{"compound": "freestanding (001)-oriented antipolar Pbca ZrO2 thin film with a thickness of 6 cation layers", "system": "orientation referred to a 10.1 Å × 5.3 Å × 5.1 Å cell, in-plane strain εxx = εyy = +3%, uncovered faces", "method": "r2SCAN+rVV10", "remark": "not checked against measurements", "mean cation Bader charge in cation layer 1 (counted from the surface, mean of both faces) [e]": 2.58, "mean cation Bader charge in cation layer 2 (counted from the surface, mean of both faces) [e]": 2.67, "mean cation Bader charge in cation layer 3 (counted from the surface, mean of both faces) [e]": 2.68}
{"compound": "a free-standing (101) film of 6 cation layers cut from tetragonal (P42/nmc) Hf0.5Zr0.5O2", "system": "indexed on a 3.6 × 3.6 × 5.2 Å cell, Hf and Zr in alternate planes, 1×2 cell, bare", "method": "r2SCAN+rVV10", "remark": "not checked against measurements", "mean cation Bader charge in cation layer 1 (counted from the face with the higher vacuum level) [e]": 2.66, "mean cation Bader charge in cation layer 2 (counted from the face with the higher vacuum level) [e]": 2.68, "mean cation Bader charge in cation layer 3 (counted from the face with the higher vacuum level) [e]": 2.68, "mean cation Bader charge in cation layer 4 (counted from the face with the higher vacuum level) [e]": 2.68, "mean cation Bader charge in cation layer 5 (counted from the face with the higher vacuum level) [e]": 2.68, "mean cation Bader charge in cation layer 6 (counted from the face with the higher vacuum level) [e]": 2.65}
{"compound": "free-standing (001) slab of polar orthorhombic (Pca21) HfO2 with 6 cation layers", "system": "polar axis along c, 1 H2O adsorbed on each surface and 1 H⁺ transferred from the positive to the negative surface per 26 Å² cell", "method": "r2SCAN+rVV10", "remark": "not checked against measurements", "mean cation Bader charge in cation layer 1 (counted from the polarization's positive face) [e]": 2.62, "mean cation Bader charge in cation layer 2 (counted from the polarization's positive face) [e]": 2.66, "mean cation Bader charge in cation layer 3 (counted from the polarization's positive face) [e]": 2.66, "mean cation Bader charge in cation layer 4 (counted from the polarization's positive face) [e]": 2.66, "mean cation Bader charge in cation layer 5 (counted from the polarization's positive face) [e]": 2.66, "mean cation Bader charge in cation layer 6 (counted from the polarization's positive face) [e]": 2.66}